We ran DFT-PBE on ordered W0.5Mo0.5N (space group P3m1) (P3m1-ordered, unlike-pair fraction 6%) and found that its volume is 10.2 Å³/atom.
When NbP (niobium phosphide) (space group P-6m2) is calculated with DFT-PBEsol, the density of states within about 0.2 eV of the Fermi level is 0.253 states/eV per atom, the shear modulus (Hill average) is 120.6 GPa, the Young's modulus (Hill average) is 301.2 GPa, the elastic constant C11 is 280.3 GPa, the elastic constant C12 is 120.6 GPa and the elastic constant C13 is 157.8 GPa.
When TaSe2 (tantalum diselenide) (space group P63/mmc) ((0001) in-plane biaxial strain of +1.5%) is calculated with DFT-PBE, the density of states within about 0.2 eV of the Fermi level is 0.826 states/eV per atom.
We ran hybrid DFT (HSE06) on an atomically thin sheet of ordered AlSe0.5S0.5 and found that its theoretical smallest direct gap is 2.876 eV.
When an atomically thin sheet of Bi2SSeTe is calculated with DFT-PBEsol (remark: without LO-TO splitting), the highest zone-center phonon frequency is 229 cm-1.
We ran DFT-PBE on ordered Sn0.75Ge0.25O2 (space group C2/m) ((001) in-plane biaxial strain of +1.5%) and found that its theoretical band gap is 0.73 eV.
When an atomically thin sheet of AlBr3 (aluminum bromide) is calculated with HSEsol, the ionization energy is 7.84 eV.
We ran DFT-PBEsol on GaBP2 (space group P-4m2) (remark: without LO-TO splitting) and found that its highest zone-center phonon frequency is 674 cm-1.